DFT results

1. (11-20)-oriented α-titanium surface (P63/mmc), 8.7 Å film: DFT-PBE vacuum work function 3.22 eV [experiment: Ti (P63/mmc): work function 4.3 eV]
2. (11-20)-oriented rhombohedral lithium niobate surface (R3c), 5.1 Å film: DFT-PBE (remark: doubtful: it includes the strain energy of another functional's geometry) surface energy 0.69 J/m²